Calculated properties

compound, space group, theory, volume [Å³/atom]
Co₃PtNi₂, No. 12, EAM (force field), 11